clean (110) surface of tungsten, surface W atom (bonded to 10 W, and to Cl and Ta of the adsorbate; 0.1 Å above the adsorbate-free surface's top heavy atom; one of 2 alike) beside intact adsorbed TaCl5, 0.88 nm⁻² coverage | r2SCAN on r2SCAN+rVV10 geometries (remark: partly dissociated, with a bond stretched by over 18%; at best metastable, as a reacted form is lower) | Bader charge of W (ground state) 0.17 e | Bader charge of W (with the core hole, counting its charge) -0.42 e